(101) surface of α-cristobalite SiO2 with OCH3 at a coverage of 4.9 nm⁻², surface C atom (bonded to 3 H, and to O of the adsorbate; 0.7 Å above the adsorbate-free surface's top heavy atom) beside reacted H2O (split into CH4O (with CH3 from the slab, with no bond to the surface) and H (on O)), coverage 0.61 per nm² by r2SCAN ΔSCF on r2SCAN+rVV10 geometries (remark: its lab check passed, but had no case like this; other products may be lower) → E_B(C 1s) (adsorbate-free surface E_vac = 0, calibrated to one experimental line) 291.26 eV